LuLaIr6B4 in P6/mmm, hexagonal (uniaxial strain ε = +3% along [0001]) was studied in PBEsol, where its density of states within about 0.4 eV of the Fermi level equals 0.369 states/eV per atom. Within PBEsol, Mn2Fe3Pd7 in Fmmm, orthorhombic (in the Mn2Fe3Ni7 lattice) is found to have a density of states within about 0.4 eV of the Fermi level of 1.178 states/eV per atom, a spin polarisation near the Fermi level of 11.82 % and a largest spin moment on one atom of 2.526 μB. linnaeite (Co3S4) (under biaxial strain of +0.75% in the (110) plane) was studied in r²SCAN, where its density of states within about 0.4 eV of the Fermi level equals 0.661 states/eV per atom. VWSe2Te2 in P3m1 (on the lattice of NbWSe2Te2) was studied in PBE+D3(BJ), where its density of states within about 0.4 eV of the Fermi level equals 0.334 states/eV per atom, its spin polarisation near the Fermi level equals -23.27 % and its largest spin moment on one atom equals 0.823 μB. Within PBE, TiTaW2 in P-3m1 is found to have a density of states within about 0.4 eV of the Fermi level of 0.995 states/eV per atom. TaMo3S8 in Imm2, orthorhombic was studied in rev-vdW-DF2, where its density of states within about 0.4 eV of the Fermi level equals 0.280 states/eV per atom. Within r²SCAN, Mn3SnO in R-3m, rhombohedral is found to have a density of states within about 0.4 eV of the Fermi level of 0.513 states/eV per atom and a largest spin moment on one atom of 3.402 μB. Within PBE, Hf2WTiO8 in C2/m, monoclinic (under biaxial strain of -0.8% in the (010) plane) (remark: doubtful) is found to have a density of states within about 0.4 eV of the Fermi level of 0.545 states/eV per atom. Within PBE, CdFeSeTe in Pmmm, orthorhombic (in the CdFeSTe lattice) is found to have a density of states within about 0.4 eV of the Fermi level of 0.918 states/eV per atom and a largest spin moment on one atom of 2.951 μB. Within LDA, Hf5Si3 in P63/mcm is found to have a density of states within about 0.4 eV of the Fermi level of 0.461 states/eV per atom. Within PBE, NiCr2Se4 in Fd-3m, cubic (uniaxial strain ε = -0.75% along [001]) (remark: doubtful) is found to have a density of states within about 0.4 eV of the Fermi level of 0.549 states/eV per atom, a spin polarisation near the Fermi level of 56.56 %, a largest spin moment on one atom of 2.777 μB, an energy relative to the unstrained cell of 0.184 meV/atom and a uniaxial stress, positive in tension of -0.401 GPa. β-pyrochlore CsOs2O6 (under biaxial strain of -3% in the (001) plane) was studied in r²SCAN, where its density of states within about 0.4 eV of the Fermi level equals 0.579 states/eV per atom, its energy relative to the unstrained cell equals 24.01 meV/atom and its mean in-plane stress, positive in tension equals -8.734 GPa. Within PBEsol, TiHf2NbO8 in Cmmm (+2.4% biaxial strain in the (001) plane) (remark: doubtful) is found to have a density of states within about 0.4 eV of the Fermi level of 0.302 states/eV per atom and a spin polarisation near the Fermi level of 45.76 %. Within rSCAN, ordered PdNi3Ge3.5Si0.5 in Pm, monoclinic is found to have a density of states within about 0.4 eV of the Fermi level of 0.294 states/eV per atom. Tl2Pb2CuO6 in I4/mmm was studied in r²SCAN, where its density of states within about 0.4 eV of the Fermi level equals 0.084 states/eV per atom. Within PBEsol, NbReS2Te2 in Pm, monoclinic is found to have a density of states within about 0.4 eV of the Fermi level of 0.451 states/eV per atom. simple cubic Ge in Pm-3m, cubic was studied in PBE, where its density of states within about 0.4 eV of the Fermi level equals 0.480 states/eV per atom and its highest zone-centre vibration of the computed cell equals 135.8 cm⁻¹. Within BLYP, Hf3CN2 in P2_1/m, monoclinic ((001) plane strained biaxially by +2%, remaining dimensions unchanged) is found to have a density of states within about 0.4 eV of the Fermi level of 0.265 states/eV per atom. Al2NCl in P3m1, trigonal was studied in LDA (remark: doubtful), where its density of states within about 0.4 eV of the Fermi level equals 0.097 states/eV per atom. VSn3S8 in R-3m was studied in PBE, where its density of states within about 0.4 eV of the Fermi level equals 0.419 states/eV per atom, its spin polarisation near the Fermi level equals 58.97 % and its largest spin moment on one atom equals 0.916 μB. Mo6CaS8 in R-3, rhombohedral was studied in PBE (remark: doubtful), where its density of states within about 0.4 eV of the Fermi level equals 0.482 states/eV per atom. Within PW91, NbMoGa10 in R-3, rhombohedral is found to have a density of states within about 0.4 eV of the Fermi level of 0.247 states/eV per atom. NbSSe in P-6m2, hexagonal (ordered, space group P-6m2, 5% unlike pairs) was studied in r²SCAN (remark: doubtful), where its density of states within about 0.4 eV of the Fermi level equals 0.675 states/eV per atom. pyrite IrO2 ((111) plane strained biaxially by +2%, remaining dimensions unchanged) was studied in r2SCAN+D3(BJ)-ATM+SOC (remark: doubtful), where its density of states within about 0.4 eV of the Fermi level equals 0.595 states/eV per atom.